DFT results

At the PET-OMAD-S (machine-learned potential) level, CuAu-ordered InGaSb2 shows a heat of formation of -0.09 eV per atom.

According to WC, 14H-silicon carbide has a heat of formation of -0.26 eV per atom. Experiment gives SiC (phase not stated) a formation enthalpy of -65.3 kJ/mol (298 K).

At the PBE level, tetragonal ScMn2Pt5B2 (space group P4/mbm) shows a heat of formation of -0.34 eV per atom.

At the PBE level, cubic perovskite lead metastannate shows a heat of formation of -1.28 eV per atom.

At the LDA level, orthorhombic Pb2SSe (space group Amm2) (remark: doubtful: it includes the strain energy of another functional's geometry) shows a heat of formation of -0.50 eV per atom.

According to PBEsol, tetragonal KBiSn2O6 (space group P4/mmm) has a heat of formation of -1.58 eV per atom.

According to PBE+U, orthorhombic SrCaFe4O8 (space group Imm2) has a heat of formation of -2.16 eV per atom.

According to PBEsol, cubic CsRbAgAsCl6 (space group F-43m) has a heat of formation of -1.25 eV per atom.

At the PBEsol level, tetragonal Ga4NPAs2 (space group I-4) shows a heat of formation of -0.30 eV per atom.

At the PBE level, hexagonal MgY2Se4 (space group P-6m2) shows a heat of formation of -1.48 eV per atom.

At the PET-OMat-S (machine-learned potential) level, tetragonal VCr5Co4 (space group P4/mmm) shows a heat of formation of 0.12 eV per atom.

According to r2SCAN+D4, orthorhombic InGaAl2Sb4 (space group Pmm2) (remark: doubtful: it includes the strain energy of another functional's geometry) has a heat of formation of -0.21 eV per atom.

At the MACE-MPA-0 (machine-learned potential) level, Co2Fe3 (space group C2/m) shows a heat of formation of -0.01 eV per atom.

According to PBE, trigonal CuZn2O3 (space group P3m1) has a heat of formation of -1.07 eV per atom.

At the PBEsol level, LaAlO3 (space group R3) shows a heat of formation of -3.09 eV per atom. Experiment gives LaAlO3 (perovskite, R-3c) a formation enthalpy of -1801.6 kJ/mol, or -3.7345 eV/atom (298 K).

At the PBE level, AgCu2Sn (space group Fm-3m) shows a heat of formation of 0.06 eV per atom.